| formula | space group | system | theory | remark | result |
|---|---|---|---|---|---|
| orthorhombic TaTiSi₂ | No. 71 | point defect Zr_Ti, on 1 of 8 sublattice sites | DFT-PBEsol | - | density of states within about 0.4 eV of the Fermi level 0.498 states/eV per atom |
| rocksalt indium(II) telluride | - | - | PBE+D3(BJ) | - | density of states within about 0.4 eV of the Fermi level 0.405 states/eV per atom |
| tetragonal Al₂Fe₆C | No. 123 | point defect Mn_Fe (14-fold site), on 1 of 24 sublattice sites | DFT-PBEsol | - | density of states within about 0.4 eV of the Fermi level 0.836 states/eV per atom; spin polarisation near the Fermi level -39.42 %; net spin moment of the cell 39.57 μB; largest spin moment on one atom 2.214 μB |
| rhombohedral RuTi | No. 166 | - | DFT-r2SCAN | - | density of states within about 0.4 eV of the Fermi level 0.223 states/eV per atom |
| GaAs | P63/mmc | (11-20) surface, 7.5 Å film | rSCAN | - | density of states within about 0.4 eV of the Fermi level 0.393 states/eV per atom |
| rhombohedral Co₇Mn | No. 166 | point defect Cu_Co (site 1 of 4), on 1 of 28 sublattice sites | DFT-PBEsol | - | density of states within about 0.4 eV of the Fermi level 1.298 states/eV per atom; spin polarisation near the Fermi level -57.59 %; net spin moment of the cell 58.13 μB; largest spin moment on one atom 2.732 μB |
| AlCu | P4/mmm | under +1.5% of biaxial strain in the (001) plane | DFT-PBEsol | - | density of states within about 0.4 eV of the Fermi level 0.309 states/eV per atom |
| hexagonal ReB2 | P63/mmc | Mo substituting for Re, 12.5% Mo | DFT-r2SCAN | - | density of states within about 0.4 eV of the Fermi level 0.223 states/eV per atom |
| Pt3Al | Pm-3m | Zn substituting for Al, 1 in 8 | DFT-PBE | - | density of states within about 0.4 eV of the Fermi level 0.644 states/eV per atom |
| orthorhombic WNbSSe₃ | No. 25 | - | r2SCAN+rVV10+SOC | doubtful: the cells may differ in a second way, such as a distortion that only some of them made, so their differences needn't come from the stated change | density of states within about 0.4 eV of the Fermi level 0.380 states/eV per atom |
| monoclinic IrTi₂ZrHf₄Si₈ | No. 6 | - | vdW-DF-cx | - | density of states within about 0.4 eV of the Fermi level 0.435 states/eV per atom |
| W3Mo | Cmmm | Cr substituting for Mo, 25% Cr | DFT-r2SCAN | - | density of states within about 0.4 eV of the Fermi level 0.463 states/eV per atom |
| orthorhombic palladium disulfide | No. 61 | point defect Cu_Pd, on 1 of 8 sublattice sites | DFT (LDA) | - | density of states within about 0.4 eV of the Fermi level 0.353 states/eV per atom |
| hexagonal MoW₂N₃ | No. 187 | point defect Se_N (next to 6 W), 1-in-12 doping, with +2% equibiaxial strain parallel to (0001) | DFT-PBE | - | density of states within about 0.4 eV of the Fermi level 0.512 states/eV per atom |
| VMo2NbO8 | Pmmm | - | DFT-PBE | doubtful | density of states within about 0.4 eV of the Fermi level 0.602 states/eV per atom |
| cubic TiHf₃N₄ | No. 221 | - | DFT-PBE | - | density of states within about 0.4 eV of the Fermi level 0.358 states/eV per atom |
| niobium disulphide | - | freestanding sheet | PW91 | doubtful | density of states within about 0.4 eV of the Fermi level 0.687 states/eV per atom |
| trigonal GeSi₄C₄Sn | No. 156 | point defect P_C (site 1 of 4), on 1 of 12 sublattice sites | GFN1-xTB (tight binding) | - | density of states within about 0.4 eV of the Fermi level 0.116 states/eV per atom |
| hexagonal Sn₃CuAu₂ | No. 193 | point defect Ag_Cu, x_Ag = 25% | DFT-r2SCAN | - | density of states within about 0.4 eV of the Fermi level 0.336 states/eV per atom |
| cubic Fe₄NiCo₃ | No. 229 | - | DFT-PBE | - | density of states within about 0.4 eV of the Fermi level 0.917 states/eV per atom; spin polarisation near the Fermi level -65.72 %; largest spin moment on one atom 2.800 μB |
| trigonal TiZrS₂Se₂ | No. 164 | point defect V_Ti⁰, supercell size: 24 atoms | DFT (LDA) | - | density of states within about 0.4 eV of the Fermi level 0.455 states/eV per atom |
| LiRh2Si2 | P4/mbm | - | DFT-PBE | - | density of states within about 0.4 eV of the Fermi level 0.264 states/eV per atom |
| monoclinic Pt₂S₂SeTe | No. 6 | point defect Seᵢ⁰, supercell size: 24 atoms | DFT-r2SCAN | doubtful: the k-mesh, or the interpolation on it, may be too coarse | density of states within about 0.4 eV of the Fermi level 0.246 states/eV per atom |
| hexagonal Re₂Hf | No. 194 | - | DFT-r2SCAN | - | density of states within about 0.4 eV of the Fermi level 0.771 states/eV per atom |
| Y2C2IBr | - | P substituting for Br in a sheet, 1 in 4 | DFT-PBE | - | density of states within about 0.4 eV of the Fermi level 0.272 states/eV per atom |
| tetragonal Si₅C | No. 119 | - | DFT-r2SCAN | - | density of states within about 0.4 eV of the Fermi level 0.055 states/eV per atom |
| NbW3S4Se4 | P3m1 | P substituting for Se (site 2 of 4), 25% P | LDA (VWN) | doubtful: the average over energy may be far from the value at the Fermi level itself, and can even change the other way | density of states within about 0.4 eV of the Fermi level 0.226 states/eV per atom |
| Li2Mg | Cmcm | (100) surface, 9.8 Å film | DFT-r2SCAN | - | density of states within about 0.4 eV of the Fermi level 0.493 states/eV per atom |
| cubic cobalt(II,III) sulfide | No. 227 | - | DFT (LDA) | - | density of states within about 0.4 eV of the Fermi level 0.622 states/eV per atom |
| NbWS2Se2 | P-6m2 | - | DFT-PBEsol | doubtful | density of states within about 0.4 eV of the Fermi level 0.395 states/eV per atom |
| orthorhombic VTi₅O₁₀ | No. 38 | point defect N_O (site 1 of 6), x_N = 5% | vdW-DF-C09 | - | density of states within about 0.4 eV of the Fermi level 0.532 states/eV per atom; spin polarisation near the Fermi level 20.66 %; net spin moment of the cell 4.994 μB; largest spin moment on one atom 1.948 μB |
| CuPt-ordered In₂AsSb | - | point defect Zn_In (next to 3 As and 1 Sb), on 1 of 14 sublattice sites | DFT-PBEsol | doubtful | density of states within about 0.4 eV of the Fermi level 0.142 states/eV per atom |